Calculated properties

Crystal, System, Functional, Remark, Result
amorphous SiO₂ surface bearing 4.1 OH per square nanometre, "etch step (*O)2SiF2 + HF(g) + NH3(g) → (*O)SiF3 + *OH + NH3(g) (HF breaking the Si-O back bond, with NH3 as the proton's relay; once the site has reacted with 1 HF), initial bond lengths at one Si site: Si–F 1.57 and 1.58 Å, Si–O 1.59 and 1.61 Å, cell area 1.45 nm²", rev-vdW-DF2//r2SCAN+rVV10, "not checked against measurements; one patch of a glass that a learned potential made; one site of one small amorphous model; the surface is metastable, as it has a lower form", "ΔE_co-ads of the two molecules prior to reaction (negative means binding) -1.80 eV; reaction energy from the separated reactants to the separated products -0.59 eV; reaction energy from the separated reactants to the adsorbed products, before desorption -1.17 eV; energy to desorb the gaseous product 0.58 eV"
H/Si(100)-(2×1) with H-Si-Si-H dimers, "etch step (*Si)2(*SiH)SiF + HF(g) + H2O(g) → (*Si)2SiF2 + *SiH2 + H2O(g) (HF breaking the Si-Si dimer bond, with H2O as the proton's relay; biaxially strained by +2%), 1.23 nm² supercell", HSE06-D3(BJ)//r2SCAN+rVV10 with a ωB97M-V cluster correction, not checked against measurements, pre-reaction coadsorption energy of the two molecules (negative values indicate binding) -0.73 eV; reaction energy from separated reactants to separated products -1.66 eV; reaction energy from separated reactants to adsorbed products -1.87 eV; E_des of the gaseous product 0.21 eV